DFT results

r2SCAN+rVV10 gives hexagonal LaCu₂(101̄0) deposited on tetragonal NbTe₄(100) a work of separation W_sep of 2.26 J m-2, a minimum atom–atom distance between film and substrate of 2.53 Å and a contact potential of -2.07 eV.
r2SCAN+rVV10 predicts that R-3m Bi3Se4(0001) on P63/mmc Mg(0001) has a work of separation W_sep of 1.52 J m-2, a minimum atom–atom distance between film and substrate of 2.51 Å and a contact potential of 0.75 eV.